DFT results

Task: estimate the rVV10 result for In$_2$Ge$_2$O$_5$ (P-3m1, #164).
Answer: E$_f$ -1.22 eV atom⁻¹

Q: What does PET-OMat-S (machine-learned potential) give for SiGe (P3m1) (+1.5% uniaxial strain along [0001], other dimensions held)?
A: The strain energy per atom is 2.520 meV per atom and the stress along the uniaxial loading direction (positive for tension) is 2.397 GPa.